Simulation summary

We ran LDA on ordered Mg0.4Zn0.6O (R3m) and found that its harmonic mean of the directional hole effective masses is 0.830 mₑ.
We ran mBJ on In2TeSe (R3m) and found that its harmonic mean of the directional hole effective masses is 0.224 mₑ.
We ran BLYP on a 2D sheet of PtSnS4 (uniaxial ε = +1% along the shortest lattice translation) and found that its harmonic mean of the directional hole effective masses is 0.556 mₑ, its elastic strain energy is 0.823 meV/atom and its uniaxial stress as force per unit width (positive for tension) is 0.736 N/m.
When monoclinic NbAlO4 (+1% strain applied along the [001] axis) is calculated with GGA-PBEsol, the harmonic mean of the directional hole effective masses is 2.822 mₑ, the elastic strain energy is 0.864 meV/atom and the uniaxial normal stress (compression negative) is 2.443 GPa.
When AlIn2N3 (C2/m) is calculated with r2SCAN+SOC, the harmonic mean of the directional hole effective masses is 0.467 mₑ.
We ran r²SCAN on ordered Hf0.25Zr0.25Ti0.5O2 (C222) (+1.5% strain applied along the [010] axis) (remark: doubtful) and found that its harmonic mean of the directional hole effective masses is 2.944 mₑ.
When w-AlN (+0.8% strain applied along the [0001] axis) is calculated with r²SCAN, the harmonic mean of the directional hole effective masses is 0.718 mₑ, the elastic strain energy is 0.664 meV/atom and the uniaxial normal stress (compression negative) is 2.830 GPa.
We ran GGA-PBE on Tl3ClBr2 (P-6m2) (under biaxial strain of +2.4% in the (0001) plane, other dimensions fixed) and found that its harmonic mean of the directional hole effective masses is 0.479 mₑ, its elastic strain energy is 3.936 meV/atom and its average in-plane stress (tensile positive) is 0.722 GPa.